DFT results

According to r²SCAN+rVV10, CoIn3Al8Sb12 (1-11) (P1) has a surface energy σ of 0.80 J m⁻².

According to PBE0, Ca2AlO3Cl (P4/nmm) has a formation energy of -3.02 eV/atom.

At the r²SCAN level, Sr2Al6O11 (Pnnm) (remark: without LO-TO splitting) shows an ω_max(Γ) of 966 cm-1.

According to r²SCAN, CuHgF5 (C2/m) has a magnetization M of 0.00 μ_B/atom.

At the r²SCAN level, LiSr2Fe2N3 (C2/c) shows a compression modulus of 78 GPa.

At the r²SCAN level, Fe64PdSi63 (Pm-3m) shows a V/N of 10.2 Å3/atom.

At the r²SCAN level, interstitial Cl in BaNiO2 (Cmcm) shows a relaxation volume Ω_rel of an interstitial chlorine atom of 28.9 Å3 and a change in total magnetic moment of the cell on adding one Cl atom of 1 μB.

According to the study of a defect (r²SCAN, against HSE06's band edges), a H interstitial in Th3P4-type Zr3N4 has a mid-gap defect formation energy in the most favourable chemical-potential limit of 1.40 eV.

At the HSE06 level, AgCd2GaSe2S2 (Fmm2) shows a theoretical minimum direct energy gap of 1.80 eV and a theoretical E_gap with SO coupling of 1.75 eV.

According to HSE06, α-Ga4GeO8 has a theoretical E_gap of 4.19 eV.

According to r²SCAN, Y2Al3Si (20-25) (R-3m) has an electron work function of 3.33 eV.

According to r²SCAN, LaNiP (P63/mmc) has a magnetization M of 0.00 μ_B/atom.

According to r²SCAN+rVV10, TiMoTc (130) (Cmcm) has a surface energy σ of 3.47 J m⁻².

At the r²SCAN level, a Co interstitial in Ca2Pd9As3 (C2/c) (remark: with the framework broken) shows a Co–host binding energy for a single guest atom of -1.20 eV.

At the r²SCAN level, TaNb2Au (010) (Cmmm) shows an electron work function of 4.45 eV.

At the r²SCAN level, SrGaAsO (P63mc) shows a magnetization M of 0.00 μ_B/atom.

At the r²SCAN level, a Cl interstitial in Zr8C4O3 (C2/m) (remark: with one O atom pushed out of its site, with the framework broken) shows a Cl–host binding energy for a single guest atom of 0.25 eV.

According to r²SCAN, Sr3Al3Si2 (Cmcm) has a theoretical E_gap of 0.00 eV.

At the r²SCAN+U level, TiMo7(P2O7)8 (P-1) shows a formation energy of -2.39 eV/atom.

According to DD-RSH-CAM with spin-orbit coupling, InAsO3 (R3m) has a theoretical energy by which the lowest direct gap exceeds the band gap with the DD-RSH-CAM functional of 0.95 eV.

According to r²SCAN, Hf4NiGa (112) (P4/mcc) has a surface energy σ of 2.02 J m⁻².

According to r²SCAN, CaAl2Si2-type BaMg2As2 has a V/N of 27.0 Å3/atom.

According to r²SCAN+rVV10, ScVSi (P4/nmm) has an elongation of the Wulff shape of 1, a flatness of the Wulff construction of 1.48, a relative area of the most exposed facet family in the Wulff construction of 42 %, a weighted surface energy γ̄ (Wulff shape) of 1.816 J m⁻², an E_form (5 nm NP) of -0.446 eV/atom and a Wulff crystal sphericity of 0.90.

According to r²SCAN+rVV10, Ge4Te3Se (10-14) (R3m) has a surface energy σ of 0.36 J m⁻².

According to r²SCAN+rVV10, SrSn3Se4 (01-18) (R-3m) has a semi-local DFT ionization potential (IP) of 3.76 eV and a semilocal EA of 3.48 eV.

According to r²SCAN, β-BiFeO3 (Pnma) has a largest atomic magnetic moment of 3.82 μB, a Js of 0.00 T and a min(E_non-FM) − EFM of -263 meV per magnetic atom. As measured, BiFeO3 (R3c) has an ordered moment of 3.8 μB (for Fe, approximate) and a saturation magnetisation of 0.01488 T (film, 298 K, weak ferromagnetism, maximum field 2387 kA/m).

According to r²SCAN, the (121) surface of Cr4Al (I4/m) has a r²SCAN ΔE_ads(H) of -0.91 eV, a ΔE_ads(OH) at the r²SCAN level of -1.766 eV and a r2SCAN adsorption energy of H relative to that of OH of 0.85 eV.

According to r²SCAN, quasi-harmonic to first order, Ni2TiO4 (Fd-3m) has a direction-averaged linear expansion coefficient αL(300 K) computed with the r2SCAN functional of 6.3 10⁻⁶/K, a mean αL (r²SCAN, 300–1000 K) of 7.7 10⁻⁶/K, a r2SCAN-calculated mean Grüneisen constant at room temperature of 1.19 and a constant-volume thermal pressure coefficient at room temperature from the r2SCAN functional of 3.67 MPa/K.

According to r²SCAN+rVV10, Tl2Cu2ZrTe4 (C2/m) has a magnetization M of 0.00 μ_B/atom.

According to r²SCAN+rVV10, TiV2O4 (310) (Fd-3m) has a surface energy σ of 1.91 J m⁻².

According to r²SCAN+rVV10, Y4CuTe3 (010) (Cmmm) has a surface energy σ of 0.72 J m⁻².

At the r²SCAN level, ZrCu3Si2 (C2/m) shows a mass density of 6.70 g/cm³, a formation energy ΔEcp relative to the most competing phases of 33 meV atom⁻¹, a cohesive energy of 4.85 eV/atom and a N(EF) of 0.26 per eV per atom.